Simulation summary

Within optB88-vdW//rev-vdW-DF2, CH3CHCHC(CH3)O adspecies on the Si termination of CoSi2(111) (remark: the same calculation in rev-vdW-DF2 missed its lab check on binding energies) is found to have a ΔG of adsorption at 200 °C and a pressure of 10 Pa, harmonic adsorbate model of -0.09 eV, a ΔG of adsorption at 300 °C and a pressure of 10 Pa, harmonic adsorbate model of 0.22 eV and a ΔG of adsorption at 400 °C and a pressure of 10 Pa, harmonic adsorbate model of 0.53 eV.
CH3O(ads) → CH3(ads) + O(ads) on RhAl(110) was studied in non-spin-polarized r²SCAN+rVV10//rev-vdW-DF2 (remark: the same calculation in rev-vdW-DF2 missed its lab check; these minima needn't be the lowest), where its intrinsic forward barrier from the minimum immediately before the transition state equals 1.316 eV and its transition-state energy relative to the local minimum just after it on the reaction path equals 1.426 eV.
the gas-phase dissociative electron attachment e⁻ + i-C4H10 → tBu + H⁻ (parent molecule: isobutane) was studied in ωB97M-V//ωB97X-D3(BJ) (remark: not checked against measurements), where its thermodynamic threshold energy at 0 K equals 3.28 eV.
RhTi2 (I4/mmm) was studied in PBEsol + Boltzmann transport (remark: the same calculation in r2SCAN missed its lab check), where its electron mean free path λ along a at 295 K, from the ρλ product and the phonon-limited resistivity equals 15.3 nm, its electron mean free path λ along c at 295 K, from the ρλ product and the phonon-limited resistivity equals 14.1 nm, its λ_e along a (current-weighted, T = 295 K) equals 15.9 nm and its electron mean free path along [001], weighted by contribution to the current, at 295 K equals 15.4 nm.
Within CCSD(T)//ωB97X-D3(BJ), dissociative electron ionisation of an isolated InF3 molecule giving neutral InF2, F⁺ and 2 outgoing electrons (remark: not checked against measurements) is found to have a thermodynamic threshold energy at 0 K of 21.76 eV.
the surface reaction Si(CH3)2(OH)_ads → Si(CH3)(OH)_ads + CH3_ads over Ru(0001) was studied in optB88-vdW//rev-vdW-DF2 (remark: the same calculation in rev-vdW-DF2 missed its lab check), where its activation energy from the adsorbed reactant equals 0.30 eV.
An O atom (bonded to 3 In and 1 Ga; 3.09 Å from the defect) at interstitial H (charge +1; as a hydroxyl; nearest metals In at 2.6 Å, In at 2.7 Å, In at 2.7 Å, Zn at 2.8 Å and Ga at 3.2 Å) in a-InGaZnO (In:Ga:Zn = 2:1:1) was studied in LAK on r²SCAN geometries (remark: such values missed their lab check; a learned potential made the glass), where its ¹⁷O quadrupole coupling constant (C_Q) equals 3.36 MHz.
An In atom (bonded to 6 O at 2.03 to 2.53 Å) in a-InGaZnO (In:Ga:Zn = 4:2:3) (defect-free, melt-quenched sample 4) was studied in r2SCAN meta-GGA (remark: such values missed their lab check, which had only other elements; a learned potential made the glass), where its ¹¹⁵In quadrupolar coupling constant C_Q equals -307 MHz and its electric-field-gradient (EFG) asymmetry η equals 0.71.
An O atom (neighbours Ga at 1.80 Å (which has 4 O), Ga at 1.84 Å (4 O), Zn at 2.07 Å (4 O)) in amorphous In-Ga-Zn oxide (In:Ga:Zn = 1:1:2) (defect-free, quenched sample 2, 1 eV broadening, energy scale calibrated to ZnO's measured peak) was studied in r²SCAN with half a core hole (remark: not checked against measurements; a learned potential made the glass), where its O K-edge XAS peak cross-section (1st of 2 peaks) equals 1.43 Mb and its maximum cross-section σ_max of O K-edge absorption peak 2 of 2 equals 1.01 Mb.
Within r2SCAN meta-GGA, O on N's site next to a vacancy of Si in Si2N2O (Cmc21) (charge -3) (remark: such values missed their lab check) is found to have a N 1s initial-state CLS (binding-energy scale, perfect-crystal reference) of one atom at a distance of 3.2 Å from the defect centre of -4.22 eV, an O 1s initial-state CLS (binding-energy scale, perfect-crystal reference) of one atom at a distance of 3.4 Å from the defect centre of -1.54 eV, a N 1s initial-state CLS (binding-energy scale, perfect-crystal reference) of one atom at a distance of 3.4 Å from the defect centre of -1.90 eV and a N 1s initial-state CLS (binding-energy scale, perfect-crystal reference) of one atom at a distance of 3.6 Å from the defect centre of -1.82 eV.
Within transition-state theory on r²SCAN-D4//PBE0-D3(BJ), the gas-phase reaction Ru(MeCp)(dmpd) + NH3 → Ru(MeCp)(NH2) + Hdmpd (dmpd: 2,4-dimethylpentadienyl) (remark: not checked against measurements; the saddle lies below the separated products; the barrier from the reactants' complex may be much higher) is found to have a log10(k′/s⁻¹), with k′ the pseudo-first-order rate constant at 100 Pa co-reactant and 200 °C of -12.9, a log10(k′/s⁻¹), with k′ the pseudo-first-order rate constant at 100 Pa co-reactant and 300 °C of -8.9 and a log10(k′/s⁻¹), with k′ the pseudo-first-order rate constant at 100 Pa co-reactant and 400 °C of -6.1.
Within RPBE//rev-vdW-DF2, hydrogen loss from adsorbed CH2CHCCH (CH2CHCCH* → CHCHCCH* + H*) on the Ni/Si-terminated NiSi(010) slab with bulk axes b < a < c (remark: not checked against measurements) is found to have a reaction energy with each species adsorbed separately of 0.04 eV.
Within harmonic transition-state theory on RPBE//rev-vdW-DF2, the decomposition CH3CHCH2* → CH2CHCH2* + H* over Si-terminated PtSi(011), indexed with b < a < c (remark: no saddle, as the path falls straight to the products) is found to have a lg(k_fwd/s⁻¹) at 200 °C of 2.0, a lg(k_fwd/s⁻¹) at 300 °C of 4.0, a lg(k_fwd/s⁻¹) at 400 °C of 5.3, a log10 of the reverse rate coefficient in s⁻¹ per surface site at 300 °C, for unit coverages of the reacting species of 4.7 and a log10 of the reactive uptake coefficient per gas-surface collision at T = 300 °C of -4.9.
gaseous GeCl4(py)⁺ (doublet, in loosely held pieces, cation of: tetrachloro(pyridine)germanium) was studied in ωB97X-D3(BJ) (remark: DFT may falsely share the charge between the ion's pieces), where its Ge partial atomic charge (Hirshfeld) equals 0.44 e, its least positive Hirshfeld partial charge among the chlorine atoms equals -0.07 e, its highest Hirshfeld charge on any Cl atom equals 0.01 e, its Hirshfeld spin on Ge equals 0.01, its lowest Hirshfeld spin population on a single Cl atom equals 0.00 and its highest Hirshfeld-partitioned spin population at a single Cl center equals 0.25.
Within PBEsol (partly with r²SCAN force constants) + T-matrix and Boltzmann transport, a Zr-for-Si substitution (Zr(Si)) in 4H-carborundum (P63mc) (4H phase, neutral defect at the cubic (k) Si site, averaged over crystal directions) (remark: the same calculation in r2SCAN missed its lab check; from a small supercell, whose images affect the defect strongly) is found to have a κ_ph (T = 300 K, n_def = 1 × 10¹⁷ cm⁻³) of 419 W/m-K, a lattice component of the thermal conductivity at 300 K with 1 × 10¹⁸ defects per cm³ of 383 W/m-K, a lattice thermal conductivity at 300 K for a defect concentration of 1 × 10¹⁹ cm⁻³ of 291 W/m-K and a phonon thermal conductivity at 300 K and a defect density of 1 × 10²⁰ cm⁻³ of 156 W/m-K.
a neutral He atom interacting with a neutral Ba atom in vacuum (energies in the center-of-mass system, collision at zero impact parameter, lowest state found) was studied in scalar-relativistic LDA (remark: not checked against measurements), where its turning-point distance for a collision energy of 1 eV equals 2.004 Å, its turning-point distance for a collision energy of 3 eV equals 1.683 Å, its turning-point distance for a collision energy of 10 eV equals 1.336 Å, its turning-point distance for a collision energy of 30 eV equals 1.014 Å, its turning-point distance for a collision energy of 100 eV equals 0.714 Å and its turning-point distance for a collision energy of 300 eV equals 0.4865 Å.